First-principles data

| compound | case | theory | cell volume normalised by the number of cation sites [Å³] | mean of the two in-plane normal stresses (positive in tension) [GPa] |
|---|---|---|---|---|
| monoclinic HfO2, space group P21/c, doped with lanthanum (12.5% of cation sites) and containing 3.12% compensating oxygen vacancies | epitaxially strained to the (001) plane of the polar phase at -2% biaxial strain, in its own lowest-energy orientation, single Hf28La4O62 SQS | r2SCAN+rVV10 | 34.68 | -8.8 |